Simulation summary

crystal; symmetry; system; theory; remark; result
an adlayer of OH on Ni-terminated δ-Ni2Si(100) (axes b < a < c); -; 1.05 nm² cell; RPBE//rev-vdW-DF2; "not checked against measurements; the surface itself rearranges; at best metastable in rev-vdW-DF2"; integral formation energy per adsorbate at 12.4 nm⁻², H₂O(g)/H₂(g) references 0.13 eV
Bi₂AuLa; P4/nmm; geometry optimized at the r²SCAN level; DFT-HSE06; without dispersion, so weakly bound layers or chains may lie too far apart; average Fermi velocity 9.93 ×10⁵ m/s
gaseous InO; -; name: indium monoxide; ωB97X-D3(BJ); -; internuclear separation R(In–O) 2.079 Å
elementary step *Al(N(CH₃)₂) → *Al + *N(CH₃)₂ on the Al termination of RuAl(100); -; -; harmonic transition-state theory on RPBE//rev-vdW-DF2; -; "base-10 logarithm of the forward reaction rate constant in s⁻¹ at 200 °C 4.9; base-10 logarithm of the forward reaction rate constant in s⁻¹ at 300 °C 6.4; base-10 logarithm of the forward reaction rate constant in s⁻¹ at 400 °C 7.4; 300 °C reverse rate constant per site at unit coverages, log10(k/s⁻¹) 8.9"
Ag at the Σ13 (320)[001] symmetric tilt grain boundary in fcc Cu; -; one solute atom per 0.69 nm²; RPBE; only its sign in r2SCAN was checked against measurements; Δ(2γ_int) per solute atom in the Rice-Wang model, solute in the as-cleaved position (negative = embrittling) -0.12 eV
Rh; Fm3̄m; rhenium replacing rhodium at the intrinsic stacking fault on the (111) plane; DFT-r2SCAN; this method missed its lab check; Δγ per 1% of sites (dilute random solution estimate) -11.7 mJ/m²
gaseous AlMe(NMe2)⁻; -; singlet, anion of: (dimethylamido)(methyl)aluminium; ωB97X-D3(BJ); -; "q_Hirshfeld(Al) -0.18 e; Hirshfeld fragment charge of the CH3 ligand -0.38 e; Hirshfeld (stockholder) charge on the dimethylamido moiety -0.44 e"
hydroxylated α-cristobalite SiO₂(101) with 4.9 single silanols per nm²; -; "reaction O-HfI3* + NH3 → O-HfI2(NH2)* + HI (co-reactant's ligand exchange; following O-H* + HfI4 → O-HfI3* + HI; the grafted Hf is bonded to one O and one OH of the surface), surface cell area 1.63 nm²"; r²SCAN+rVV10; -; lower bound on the size of the imaginary frequency along the reaction coordinate at the TS 334 cm^-1
am-Ga₂O₃; -; "Ga atom (bonded to 4 O; 2.56 Å from the defect) at interstitial H (charge -1; as H on metal; nearest metals Ga at 1.6 Å, Ga at 2.3 Å, Ga at 2.6 Å, Ga at 2.7 Å and Ga at 3.1 Å)"; DFT-r2SCAN; "not checked against measurements; a learned potential made the glass; usually not the lowest form at this charge; includes a lasting rearrangement of the glass; without the cell's charged background, about 0.2 eV higher per unit of positive charge; with the core hole its sign may differ"; "Ga 1s binding energy shift in the initial-state approximation, relative to the Ga mean in the pristine film 0.10 eV; Ga 1s binding energy shift in the initial-state approximation, relative to the same atom without the defect 0.20 eV"
SnGaCa; P6₃/mmc; geometry optimized at the r²SCAN level; PBEsol + Boltzmann transport with a constant relaxation time; "the same calculation in r2SCAN missed its lab check on Hall coefficients for a constant mean free path; a component's sign depends on the scattering that is assumed"; "weak-field ordinary Hall coefficient at 295 K with the magnetic field along the a axis -7.38 ×10⁻¹⁰ m³/C; ordinary weak-field Hall coefficient at 295 K with the field along the c axis (negative for electron-like carriers) -8.46 ×10⁻¹⁰ m³/C; direction-averaged ordinary low-field Hall coefficient R_H at 295 K (negative for electrons) -7.74 ×10⁻¹⁰ m³/C"
a-GaZnO (Ga:Zn = 2:1); -; "Zn atom (neighbours O at 1.95, 1.96, 1.97, 2.11 and 2.50 Å; nearest metal Zn at 2.90 Å; 4.11 Å from the defect) at an O vacancy (charge +1; the missing O was bonded to 2 Ga and 2 Zn; nearest metals Ga at 1.8 Å, Zn at 2.1 Å, Ga at 2.4 Å, Zn at 2.5 Å and Ga at 3.4 Å)"; LAK on r²SCAN geometries; "not checked against measurements; a learned potential made the glass; the isotropic part lacks core polarization; this form is never the stable one in HSE06"; "⁶⁷Zn Fermi contact coupling constant 14.1 MHz; principal value of A(⁶⁷Zn) with the smallest magnitude 13.3 MHz; intermediate-magnitude principal value of the ⁶⁷Zn hyperfine tensor 13.5 MHz; principal ⁶⁷Zn hyperfine coupling constant of largest magnitude 15.6 MHz"
oxygen vacancy containing a single hydrogen atom, low-density amorphous InGaZnO₄, 4.75 g/cc; -; -; HSE06 (relaxed in HSE06); "a learned potential made the glass; not checked against measurements"; "inter-site standard deviation of the lowest single-step barrier, metal-bound H to hydroxyl, charge +1 0.39 eV; standard deviation of the minimum single-jump activation energy across sites (H hopping among metals, charge +1) 0.62 eV"
cubic BN; -; Si(N) defect, defect density 1e20 cm-3, +2 charge state, 3 unpaired spins, electron-phonon scattering not included; HSE06 (partly with r²SCAN force constants) + T-matrix and Boltzmann transport; "the same calculation in r2SCAN missed its lab check on dopants that give free carriers; the defect's scattering is probably a little low; leaves out scattering by the defect's spin or reorientation; from a small supercell, whose images affect the defect strongly"; "lattice thermal conductivity at 300 K with a boundary scattering length of 20 nm 55.4 W/m·K; lattice thermal conductivity at 300 K with a boundary scattering length of 100 nm 133 W/m·K; lattice thermal conductivity at 300 K with a boundary scattering length of 1000 nm 256 W/m·K"
InP; -; Asᵢ defect; DFT-HSE06; "a lower state may be missing; a charge may not be stable; a further charge may be stable; this method missed its lab check"; highest thermodynamically stable charge state 3 e
clean C54-TiSi₂(001); -; "surface Ti atom (bonded to 6 Si, and to O of the adsorbate; level with the adsorbate-free surface's top heavy atom) beside adsorbed atomic O, areal coverage of 0.64 per square nanometer"; r²SCAN ΔSCF on r²SCAN+rVV10 geometries; "its lab check passed, but had no case like this; the thin slab distorts; the surface is metastable, as it has a lower form"; "Ti 2p3/2 BE shift from the substrate signal 0.76 eV; Ti 2p3/2 XPS shift due to initial-state effects, measured from the substrate's own peak 0.96 eV; relaxation contribution to the Ti 2p3/2 chemical shift with respect to the substrate peak -0.20 eV"
Ru(0001), with a quarter layer of O in hcp hollows (2×2); -; "surface Ru atom (bonded to O and 9 Ru, and to B of the adsorbate; 1.1 Å below the adsorbate-free surface's top heavy atom) beside intact adsorbed BH3, coverage 0.99 per nm²"; r²SCAN+rVV10; at best metastable, as a reacted form is lower; "bonded Ru–O distance 2.04 Å; smallest bonded Ru–Ru distance 2.60 Å; longest Ru–Ru bond 2.82 Å; length of the Ru-B bond to the adsorbed species 2.17 Å"
wurtzite AlN with Mg on 4.17% of the cation sites and Zr on 4.17% of the cation sites; -; stress-free, one quasi-random Al44Mg2Zr2N48 cell; DFT (LDA); the same calculation in r2SCAN+rVV10 missed its lab check; "high-frequency dielectric constant perpendicular to the c axis 4.65; ε_∞,∥ 4.90"
β-Si₃N₄; -; Siᵢ defect, N↑ − N↓ equivalent to 1 μB at q = -3 and 0 μB at q = -4, higher-lying local minimum at q = -4; DFT-r2SCAN; "an unsure charge correction; such values missed their lab check"; "relaxation energy in charge state -3, from the equilibrium geometry of charge state -4 0.62 eV; S (q = -3, from the q = -4 geometry) 8.4; effective phonon frequency ħΩ for charge state -3 in the -3/-4 configuration coordinate diagram 61 meV; relaxation energy in charge state -4, from the equilibrium geometry of charge state -3 0.60 eV; S (q = -4, from the q = -3 geometry) 8.0; effective phonon frequency ħΩ for charge state -4 in the -3/-4 configuration coordinate diagram 61 meV"
dissociative electron capture by Mo(SiH₃)F₅ in the gas phase giving MoF₅ + SiH₃⁻; -; -; B2GP-PLYP-D3(BJ)//ωB97X-D3(BJ); not checked against measurements; 0 K thermochemical limit for the reaction -0.23 eV
GaN (wurtzite), Mg content 8.33% and Ti content 8.33% of cation sites; -; (0001) film, equibiaxial strain +2%, one SQS realization (Ga₄₀Mg₄Ti₄N₄₈), single polarization domain; r²SCAN+rVV10; not checked against measurements; "C11 302 GPa; C12 110 GPa; C13 97 GPa; C33 299 GPa; C44 92 GPa"
SiH2OC(CH3)(CHC(CH3)(O)) adsorbed on Mo(110); -; -; RPBE//rev-vdW-DF2; the same calculation in rev-vdW-DF2 missed its lab check; formation energy with CH₄(g), H₂O(g), SiH₄(g) and H₂(g) as reference species 4.18 eV
Co(acac)3 adsorbed on Al/Co-terminated CoAl(110); -; acac: acetylacetonate; detailed balance with unit sticking on optB88-vdW//rev-vdW-DF2; the same calculation in rev-vdW-DF2 missed its lab check on binding energies; "log10(k_d/s⁻¹) for desorption at 200 °C -1.3; log10(k_d/s⁻¹) for desorption at 300 °C 2.9; log10(k_d/s⁻¹) for desorption at 400 °C 5.8"
Si; -; Ge(Si)-v(Si) complex, N↑ − N↓ equivalent to 0 μB at q = 0 and 1 μB at q = -1, higher-lying local minimum at q = -1; DD-r²SCAN + one-dimensional multiphonon theory with HSE06 coupling; "the spin is unsure; a lower electronic state was found; from an extrapolated curve; such values missed their lab check badly, and real capture can be far faster"; direct multiphonon-emission cross section for conduction-band electron capture at 300 K, q = 0 1.7e-16 cm²
molybdenum cluster containing 5 atoms, supported on platinum(111); -; prior to any reaction with the substrate; DFT-PBEsol; "the same calculation in r2SCAN+rVV10 missed its lab check; rests on an intact structure that is metastable against reacting with the surface"; energy of the heaped or upright form less the flat-lying form 0.63 eV
bare TiN(100) versus amorphous SiO2 with 4.1 OH per nm²; -; "initial uptake of RuO4 after the inhibitor butylphosphonic acid (100 Pa; a full layer wherever it stays), precursor at 10 Pa"; transition-state theory on r²SCAN+rVV10 (no better than guessing on published processes); "this method missed its lab check on sticking probabilities; first steps on ideal surfaces, not a film's selectivity; one patch of a glass that a learned potential made; the slab has a lower form; this approach missed its lab check on selectivity; uptake on TiN(100) is rough"; "log10 of the uptake rate ratio, TiN(100) versus SiO₂, 150 °C -2.1; log10 of the uptake rate ratio, TiN(100) versus SiO₂, 250 °C -1.9; log10 of the uptake rate ratio, TiN(100) versus SiO₂, 350 °C -1.8"
interstitial N at the (211) twin boundary in θ-CuAl2; -; one solute atom per 0.74 nm²; DFT-PBEsol; not checked against measurements; free-surface minus interface segregation energy per solute atom (Rice-Wang, negative = embrittling), with the most stable site on either fracture surface 0.28 eV
bare TiN(100); -; "surface Ti atom (bonded to 5 N, and to N of the adsorbate; 0.1 Å above the adsorbate-free surface's top heavy atom) beside the adsorbed product of the step HfCp(NMe2)3 → Hf(C5H5)(NMe2)2* + NMe2*, coverage 0.86 per nm²"; r²SCAN on r²SCAN+rVV10 geometries; "the program warned about the relaxation's electronic state; the product may have lower forms"; "initial-state Bader charge of Ti (no core hole) 1.96 e; final-state partial charge on Ti from Bader analysis, including the charge of the core hole 1.58 e"
gas-phase ion-pair formation e⁻ + Te(NHMe)2 → Te(NHMe)⁻ + NHMe⁺ (rearranged) + e⁻; -; -; B2GP-PLYP-D3(BJ)//ωB97X-D3(BJ); not checked against measurements; 0 K thermochemical limit for the reaction 6.46 eV
AlN (wurtzite), Mg content 25% and Ta content 12.5% of cation sites; -; (0001) film, -2% epitaxial strain, one Al₃₀Mg₁₂Ta₆N₄₈ SQS supercell; DFT (LDA); not checked against measurements; "clamped static relative permittivity perpendicular to the c axis 9.12; static dielectric tensor component ε_33 at fixed strain 11.19"
polar o-phase (Pca21) HfO₂ (010) film with 6 layers of metal ions and vacuum on both sides; -; bulk P along [001], HF surface density of 1 per 26 Å² on each of the two faces; HSE06 on r²SCAN+rVV10 geometries; "not checked against measurements; sensitive to the arrangement of H; the k-mesh can miss a band edge"; "average ionization potential of the two surfaces 8.96 eV; electron affinity E_vac − E_C (avg. of both sides) 2.96 eV; calculated E_gap (counting any surface states) 6.01 eV"
gas-phase dissociation ZrF4(py) → ZrF4 + pyridine; -; py: pyridine; r²SCAN-D4//ωB97X-D3(BJ); not checked against measurements; D_0 1.04 eV
Ir; Fm3̄m; platinum on an iridium site at a coherent twin boundary (CTB) on (111); PBEsol on r²SCAN geometries; not checked against measurements; segregation energy at the site closest to the fault plane (negative = bound) -0.031 eV